Calculated properties

Gd-doped polar orthorhombic ZrO2 (Pca2₁) with Gd on 6.25% of cation sites and charge-compensating vacancies on 1.56% of O sites, epitaxially strained to the (001) plane of the polar phase at +3% biaxial strain, in its own lowest-energy orientation, single Zr30Gd2O63 SQS / HSE06 on r2SCAN+rVV10 geometries (remark: not checked against measurements) / energy relative to the polar Pca21 film -24.4 meV per formula unit
HfO2 (T phase, P42/nmc symmetry), polar-phase (101) in-plane lattice, ε_∥ = 0%, this phase in its lowest-energy epitaxial orientation / GGA-PBEsol (remark: the same calculation in r2SCAN+rVV10 missed its lab check) / energy relative to the polar Pca21 film 76.8 meV per formula unit
antipolar orthorhombic (Pbca) ZrO2 with Sr on 3.12% of the cation sites and compensating vacancies on 1.56% of the O sites, clamped to the polar phase's (111) plane at 0% biaxial strain, in its own lowest orientation, one quasi-random Zr31SrO63 cell / HSE06 on r2SCAN+rVV10 geometries (remark: not checked against measurements) / energy relative to the polar Pca21 film -6.8 meV per formula unit
Ba-doped antipolar orthorhombic Pbca HfO2 with 3.12% Ba on the cation sites and 1.56% charge-compensating O vacancies on the O sites, epitaxially strained to the (001) plane of the polar phase at -1% biaxial strain, in its own lowest-energy orientation, single Hf31BaO63 SQS / r2SCAN+rVV10 (remark: not checked against measurements) / energy relative to the polar Pca21 film -24.9 meV per formula unit
polar orthorhombic (Pca21) ZrO2 with Ti on 6.25% of the cation sites, epitaxially strained to the (001) plane of the polar phase at +2% biaxial strain, in its own lowest-energy orientation, single Zr30Ti2O64 SQS / r²SCAN (remark: not checked against measurements) / energy relative to the polar Pca21 film -11.2 meV per formula unit
Al-doped antipolar orthorhombic Pbca HfO2 with 6.25% Al on the cation sites and 1.56% charge-compensating O vacancies on the O sites, epitaxially strained to the (001) plane of the polar phase at -1% biaxial strain, in its own lowest-energy orientation, single Hf30Al2O63 SQS / LDA (remark: not checked against measurements) / energy relative to the polar Pca21 film -8.3 meV per formula unit
antipolar orthorhombic (Pbca) ZrO2 with Sc on 6.25% of the cation sites and compensating vacancies on 1.56% of the O sites, clamped to the polar phase's (001) plane at +2% biaxial strain, in its own lowest orientation, one quasi-random Zr30Sc2O63 cell / LDA (remark: not checked against measurements) / energy relative to the polar Pca21 film -21.0 meV per formula unit
tetragonal (P42/nmc) Hf0.5Zr0.5O2 with Ca on 3.12% of the cation sites and compensating vacancies on 1.56% of the O sites, clamped to the polar phase's (111) plane at 0% biaxial strain, in its own lowest orientation, one quasi-random Zr16Hf15CaO63 cell / LDA (remark: the same calculation in r2SCAN+rVV10 missed its lab check) / energy relative to the polar Pca21 film 22.1 meV per formula unit